Simulation summary

rev-vdW-DF2//r²SCAN+rVV10 predicts that the reaction Ru(dmbd)(CO)3 → Ru(dmbd)(CO)2* + CO (Ru(dmbd)(CO)3 = tricarbonyl(2,3-dimethylbutadiene)ruthenium) on β-Si3N4(0001) surface with 6.0 Cl atoms and 6.0 NH groups per nm² (A = 1.50 nm² per cell) (remark: not checked against measurements) has a final-state energy with products adsorbed, relative to reactants at infinite separation of 1.15 eV, an overall reaction energy, separated reactants to separated products of 1.24 eV and a gaseous product desorption energy of 0.09 eV.
r²SCAN+rVV10 gives the reaction Si-H* + MoCl5 → Si-MoCl4* + HCl on H-passivated Si(110) with a single H bonded to every outermost Si atom (A = 1.25 nm² per cell) (remark: not checked against measurements) a final-state energy with products adsorbed, relative to reactants at infinite separation of 0.54 eV, an overall reaction energy, separated reactants to separated products of 0.73 eV, an overall reaction energy, separated reactants to separated products (annealed surface) of 0.44 eV and a gaseous product desorption energy of 0.19 eV.
optB88-vdW//r²SCAN+rVV10 predicts that the reaction O-H* + SiH3Cl → O-SiH3* + HCl on amorphous HfO2 with 6.7 OH per nm² (1.19 nm² cell) (remark: not checked against measurements; one patch of a glass that a learned potential made; other bonds change too) has a final-state energy with products adsorbed, relative to reactants at infinite separation of -0.49 eV, an overall reaction energy, separated reactants to separated products of -0.14 eV and a gaseous product desorption energy of 0.36 eV.
r²SCAN+rVV10 predicts that the reaction O-H* + MoO2Cl2 → O-MoOCl2(OH)* on GaN(0001) with 3/4 ML OH and 1/4 ML H2O on the top-layer Ga atoms (A = 1.05 nm² per cell) (remark: not checked against measurements; other bonds change too; the polar slab has an unscreened field; the slab has a lower form) has a final-state energy with products adsorbed, relative to reactants at infinite separation of -0.96 eV.
HSE06-D3(BJ)//r²SCAN+rVV10 predicts that the reaction [C6H6N]* + HfCl4 → Cl* + [C6H6N]HfCl3 at a full inhibitor layer of aniline (bound by aniline → C6H6N* + H*; 2.7 per nm²) on bare amorphous Al2O3 (1.11 nm² cell) (remark: not checked against measurements; one patch of a glass that a learned potential made) has an overall reaction energy, separated reactants to separated products of 0.37 eV.
optB88-vdW//r²SCAN+rVV10 gives the reaction OMe* + MoOCl4 → Cl* + MoOCl3(OMe) on α-cristobalite SiO2(101) with 4.9 OCH3 per nm² (1.63 nm² cell) (remark: not checked against measurements) a final-state energy with products adsorbed, relative to reactants at infinite separation of -0.42 eV, an overall reaction energy, separated reactants to separated products of 0.11 eV and a gaseous product desorption energy of 0.53 eV.
optB88-vdW//r²SCAN+rVV10 gives the reaction C6H17N2Si* → CH2* + C5H15N2Si* at a full inhibitor layer of bis(dimethylamino)dimethylsilane (bound by SiMe2(NMe2)2 → SiC6H17N2* + ½ H2; 1.2 per nm²) on clean platinum (111) surface (A = 1.67 nm² per cell) (remark: r2SCAN+rVV10 missed its lab check on layers' densities and losses; the products may lie far above their lowest places) a reaction energy to the adsorbed products of 0.12 eV.
rev-vdW-DF2//r²SCAN+rVV10 gives the reaction HfCl4 → HfCl4* (between the inhibitors) at a full inhibitor layer of butyltrihydroxysilane (bound by Si(nBu)(OH)3 → SiC4H11O3* + ½ H2; 5.1 per nm²), less one molecule per cell, on bare Ru(0001) (1.57 nm² cell) (remark: not checked against measurements; the reference layer relaxed to a lower form) a final-state energy with products adsorbed, relative to reactants at infinite separation of -1.36 eV.
r²SCAN+rVV10 predicts that the reaction O-H* + MoOCl4 → O-MoCl4(OH)* on hydroxylated rutile SnO2(110), with 4.7 terminal OH and 4.7 bridging OH per nm² (1.29 nm² cell) (remark: not checked against measurements; other bonds change too; sensitive to the slab's thickness) has a final-state energy with products adsorbed, relative to reactants at infinite separation of -0.45 eV.
optB88-vdW//r²SCAN+rVV10 predicts that the reaction [C4H9S]* + MoCl5 → Cl* + [C4H9S]MoCl4 at a full inhibitor layer of butanethiol (bound by BuSH → C4H9S* + ½ H2; 5.9 per nm²) on clean copper (100) surface (A = 1.01 nm² per cell) (remark: not checked against measurements; other bonds change too) has an overall reaction energy, separated reactants to separated products of 0.20 eV.
optB88-vdW//r²SCAN+rVV10 gives the reaction Si-H* + MoF6 → Si-MoF5* + HF on Si0.5Ge0.5(100)-(2×1) slab with one H adsorbed on each atom of the surface dimers (A = 1.22 nm² per cell) (remark: not checked against measurements; one random arrangement of the alloy) an overall reaction energy, separated reactants to separated products of 0.31 eV.
rev-vdW-DF2//r²SCAN+rVV10 gives the reaction Hf(NO3)4 → HfN4O12* (with its ring open) at a full inhibitor layer of butanethiol (bound by BuSH → C4H9S* + ½ H2; 6.1 per nm²), less one molecule per cell, on bare W(110) (1.48 nm² cell) (remark: not checked against measurements; other bonds change too; the inhibitors move aside, over an unknown barrier; the reference layer relaxed to a lower form) a final-state energy with products adsorbed, relative to reactants at infinite separation of -9.85 eV.
rev-vdW-DF2//r²SCAN+rVV10 gives the reaction C5H15N2Si* → CH3* + C4H12N2Si* at a full inhibitor layer of tris(dimethylamino)(methyl)silane (bound by SiMe(NMe2)3 → SiC5H15N2* + C2H6N*; 1.3 per nm²) on clean molybdenum (110) surface (A = 1.54 nm² per cell) (remark: r2SCAN+rVV10 missed its lab check on layers' densities and losses; the products may lie far above their lowest places) a reaction energy to the adsorbed products of 0.31 eV.
optB88-vdW//r²SCAN+rVV10 gives the reaction O-H* + MoCl5 → O-MoCl4* + HCl on amorphous WO3 with 4.1 OH/nm² (model of the native oxide on W) (A = 1.46 nm² per cell) (remark: not checked against measurements; one patch of a glass that a learned potential made) an overall reaction energy, separated reactants to separated products (annealed surface) of -0.85 eV.
r²SCAN+rVV10 predicts that the reaction Ru(PhEt)(Et-chd·H)* + H2 → Ru(Et-chd·H)(H2)* + PhEt (with further changes of bonds, with the co-reactant's H-H bond parted) on hydroxylated monoclinic ZrO2(-111), with 4.5 bridging OH per nm², carrying the product of O-H* + Ru(PhEt)(Et-chd) → O-Ru(PhEt)(Et-chd·H)* (A = 1.33 nm² per cell) (remark: not checked against measurements; other bonds change too) has a final-state energy with products adsorbed, relative to reactants at infinite separation of -0.45 eV, an overall reaction energy, separated reactants to separated products of 0.29 eV and a gaseous product desorption energy of 0.73 eV.
rev-vdW-DF2//r²SCAN+rVV10 gives the reaction [C6H5N]H* + MoO2Cl2 → [C6H5N]MoOCl2(OH)* at a full inhibitor layer of aniline (bound by aniline + OH* → C6H6N* + H2O; 3.6 per nm²) on wurtzite CoO(0001) with 5.7 bridging OH per nm² (a model of native cobalt oxide) (A = 1.40 nm² per cell) (remark: not checked against measurements; other bonds change too; this method nearly closes the oxide's gap) a final-state energy with products adsorbed, relative to reactants at infinite separation of -1.00 eV.
r²SCAN+rVV10 predicts that the reaction Hf(NMe2)4 → Hf(NMe2)3* + NMe2* (Hf(NMe2)4 = tetrakis(dimethylamido)hafnium) at a full inhibitor layer of aniline (bound by aniline → C6H6N* + H*; 2.7 per nm²) on pristine NiSi(010) in the Pnma setting, where b is the smallest lattice parameter (A = 1.13 nm² per cell) (remark: not checked against measurements; the slab has a lower form) has a final-state energy with products adsorbed, relative to reactants at infinite separation of 1.38 eV.
rev-vdW-DF2//r²SCAN+rVV10 predicts that the reaction Mo(CO)6 → MoC4O4* + CO* + CO* on clean WC(0001) (W-terminated) (A = 0.88 nm² per cell) (remark: not checked against measurements; other bonds change too) has a ΔE, separated reactants → adsorbed products, annealed surface of -5.09 eV.
rev-vdW-DF2//r²SCAN+rVV10 gives the reaction Ru(tmm)(CO)3 → Ru(tmm)(CO)2* + CO* (Ru(tmm)(CO)3 = tricarbonyl(trimethylenemethane)ruthenium) at a full inhibitor layer of butanal (bound by butanal → C4H7O* + ½ H2; 6.1 per nm²), less one molecule per cell, on bare Co(0001) (1.47 nm² cell) (remark: not checked against measurements; a spectator ligand has slipped on or left its metal; the inhibitors move aside, over an unknown barrier; the reference layer relaxed to a lower form) a final-state energy with products adsorbed, relative to reactants at infinite separation of 0.74 eV.
r²SCAN+rVV10 gives the reaction O-H* + Ru(tmm)(CO)3 → O-Ru(CO)3(tmm·H)* (Ru(tmm)(CO)3 = tricarbonyl(trimethylenemethane)ruthenium) at a full inhibitor layer of bis(dimethylamino)dimethylsilane (bound by SiMe2(NMe2)2 + H* → SiC4H12N* + C2H7N; 2.0 per nm²), less one molecule per cell, on a-MoO3 with 4.1 OH/nm² (Mo native oxide model) (A = 1.46 nm² per cell) (remark: not checked against measurements; one patch of a glass that a learned potential made) a final-state energy with products adsorbed, relative to reactants at infinite separation of -1.39 eV.
rev-vdW-DF2//r²SCAN+rVV10 gives the reaction O-H* + Ru(EtCp)2 → O-Ru(EtCp)* + EtCpH (Ru(EtCp)2 = bis(ethylcyclopentadienyl)ruthenium) at a full inhibitor layer of aniline (bound by aniline + OH* → C6H6N* + H2O; 4.3 per nm²) on amorphous InGaZnO4 with 6.9 OH per nm² (1.16 nm² cell) (remark: not checked against measurements; one patch of a glass that a learned potential made; the slab has a lower form) a final-state energy with products adsorbed, relative to reactants at infinite separation of 3.19 eV and an overall reaction energy, separated reactants to separated products of 2.78 eV.
rev-vdW-DF2//r²SCAN+rVV10 predicts that the reaction Ru(C5H5)* + H2 → RuH* + CpH on amorphous Ta2O5 with 4.7 OH per nm², carrying the product of O-H* + RuCp2 → O-Ru(C5H5)* + CpH (1.27 nm² cell) (remark: not checked against measurements; one patch of a glass that a learned potential made; the reference surface relaxed to a lower form; the slab has a lower form) has an overall reaction energy, separated reactants to separated products of 2.49 eV.
optB88-vdW//r²SCAN+rVV10 predicts that the reaction MoCl5 → MoCl4* + Cl* at a full inhibitor layer of ethanethiol (bound by EtSH → C2H5S* + ½ H2; 5.0 per nm²), less one molecule per cell, on bare TiN(100) (1.78 nm² cell) (remark: not checked against measurements) has a final-state energy with products adsorbed, relative to reactants at infinite separation of -3.11 eV.
HSE06-D3(BJ)//r²SCAN+rVV10 gives the reaction O-H* + Ru(dmpd)2 → O-Ru(dmpd)* + Hdmpd (Ru(dmpd)2 = bis(2,4-dimethylpentadienyl)ruthenium) on amorphous TiO2 with 4.1 OH per nm² (1.46 nm² cell) (remark: not checked against measurements; one patch of a glass that a learned potential made) an overall reaction energy, separated reactants to separated products (annealed surface) of 0.19 eV.